Task: estimate the r²SCAN result for polar o-HfO2 co-doped on the cation sublattice with La (6.25%) and Mo (3.12%) (cell and ions relaxed to zero stress, single Hf29La2MoO64 SQS cell) (remark: not checked against measurements).
Answer: a-axis length 5.286 angstrom, b-axis lattice parameter 5.075 angstrom and cell length c 5.098 angstrom

Q: What does PBE0-D3(BJ)//ωB97X-D3(BJ) give for dissociative electron capture by AuCl yielding Au⁻ + Cl in the gas phase (remark: not checked against measurements)?
A: The thermodynamic threshold energy at 0 K is 0.85 eV.

Task: estimate the optB88-vdW//rev-vdW-DF2 result for the dissociation of adsorbed CHCHCHC into adsorbed CCHCHC and H on Ru(0001) (remark: the same calculation in rev-vdW-DF2 missed its lab check).
Answer: intrinsic activation energy of the surface step, from the adsorbed reactant 0.35 eV

Task: estimate the ωB97X-D3(BJ) result for the Ni(PF3)3···SiH2Cl2 precursor complex on the gas-phase oxidative-addition pathway to Ni(SiH2Cl)Cl(PF3)3 (total electron spin 0).
Answer: entropy difference ΔS vs. free reactants (298 K, 1 bar) -173.1 J/(mol K), length of the additional Ni-H bond between the two reactants 1.54 angstrom, Mayer bond order of the additional Ni–H bond between the two reactants 0.43 and q_Hirshfeld (first reactant fragment) 0.07 e

Q: What does ωB97M-V/C-PCM//B3LYP-D4 give for the aqueous cleavage of the B-N bond of B(NH2)(OH)-NHB(NH2)2 (a cluster model of boron nitride) by HF2⁻ (3 further explicit waters, etchant at 1 mol/L, associative path) (remark: this method missed its lab check; in ωB97M-V/SMD it lies below a neighboring minimum, so is no barrier from that side)?
A: The ΔG(separated reactants → H-transfer TS3) at 25 °C is 58.2 kJ/mol.

Task: estimate the r²SCAN+rVV10//rev-vdW-DF2 result for the reaction Ti(N(CH3)2)3(Cp)* + H* → Ti(N(CH3)2)2(Cp)* + HN(CH3)2* on Al-terminated Al3Ti(110) (remark: the same calculation in rev-vdW-DF2 missed its lab check; may include the slab's own magnetism; a lower path, on which other bonds change too, may exist; only an estimate, as no saddle converged).
Answer: energy barrier measured from the isolated adsorbed reactants 1.18 eV

Q: What does PBEsol on HSE06 geometries give for H at an interstitial site complexed with a native O interstitial in bixbyite indium oxide (charge 0, spin 1/2, about C1 symmetry, nucleus: In with 6 O at 2.13 to 2.26 Å, 2.5 Å from the atom with the most spin) (remark: this charge is never the stable one)?
A: The CQ(¹¹⁵In) is 153 MHz and the N↑ − N↓ in the atom's Voronoi cell is -0.002 electrons.

Q: What does r²SCAN give for tetragonal ZrO2 in P42/nmc with Si at 6.25% of the cation sites and uncompensated O vacancies at 1.56% of the O sites (cell and ions relaxed to zero stress, single Zr30Si2O63 SQS cell) (remark: not checked against measurements)?
A: The smallest of the three pseudocubic lattice parameters is 5.072 angstrom, the intermediate pseudocubic lattice constant is 5.076 angstrom and the maximum pseudocubic lattice parameter is 5.224 angstrom.

Q: What does LAK on r²SCAN geometries give for a Zn atom (bonded to 4 O; 3.88 Å from the defect) at an O vacancy (charge 0; the missing O was bonded to 1 In and 3 Zn; nearest metals Zn at 1.7 Å, Zn at 1.8 Å, Zn at 2.1 Å, In at 2.2 Å and Zn at 2.9 Å) in amorphous In-Zn-O with In:Zn = 1:5 (remark: such values missed their lab check; a learned potential made the glass; it may ionize in a larger cell)?
A: The ⁶⁷Zn quadrupolar coupling constant C_Q is 26.4 MHz.

Q: What does r²SCAN + T-matrix and Boltzmann transport give for As at an interstitial site in β-silicon nitride (P63/m, No. 176) (charge state +2, 1 unpaired electron, free-carrier scattering neglected, defect concentration 1 × 10²⁰ cm⁻³, T = 300 K, RTA) (remark: this method missed its lab check on dopants that give free carriers; the defect's scattering is probably a little low; leaves out scattering by the defect's spin or reorientation; this method makes the pure crystal's conductivity far too high; rough, as an atom is too loosely held to be harmonic)?
A: The frequency up to which the spectral thermal conductivity integrates to 50% of κ_lat is 4.5 THz and the Λph at 50% cumulative κph is 230 nm.

Q: What does HSE give for an O vacancy with 2 Al substituting for 2 neighboring Hf near the a-HfO2/a-In2O3 interface (1.0 Å deep in a-HfO2, measured from interface 1) (remark: one site in one model)?
A: The net spin moment of the cell at charge +1 is 1 μ_B and the peak single-atom spin from Hirshfeld population analysis, on O, in the +1 charge state is 0.69 μ_B.

Q: What does r²SCAN give for P at a substitutional site in bcc tungsten (remark: the same calculation in PBEsol missed its lab check)?
A: The relaxation volume ΔV_rel is -3.8 Å³, the slope of the defect formation energy versus biaxial strain in the (110) plane (tensile positive) is 91 meV/% and the formation energy change per unit tensile strain under [100] uniaxial stress is 36 meV/%.